[r2SCAN0] tetragonal Mg15O16Pt (P42/mmc): density = 4.43 g/cm³, energy above competing phases = 759 meV/atom
[r²SCAN] trigonal BeRu2 (P-3m1): density = 9.56 g/cm³, cohesive energy = 5.37 eV/atom, states at Fermi level = 0.956 per eV per atom
[r2SCAN+U] orthorhombic Mg2Ni2O9Ta2 (Pbcn): density = 6.96 g/cm³, energy above competing phases = 23 meV/atom
[r²SCAN] monoclinic Ba3Mo4O16Sn (C2): density = 4.89 g/cm³, energy above competing phases = 34 meV/atom, cohesive energy = 5.76 eV/atom
[r²SCAN] hexagonal O3SiSr (P63/mmc): density = 4.71 g/cm³, cohesive energy = 6.03 eV/atom [measured: O3SiSr (hexagonal O3SiSr): density 3.65 g/cm³ (single crystal)]
[r²SCAN] Hf24In7Ga8B24 (P321): density = 10.66 g/cm³, energy above competing phases = 65 meV/atom, cohesive energy = 6.16 eV/atom, states at Fermi level = 0.24 per eV per atom
[r²SCAN] monoclinic AgF8KY2 (P21/m): density = 4.92 g/cm³, energy above competing phases = 14 meV/atom, cohesive energy = 5.26 eV/atom
[r²SCAN] Cs2SiTe3 (C2/m): density = 4.06 g/cm³, energy above competing phases = -7 meV/atom, cohesive energy = 3.00 eV/atom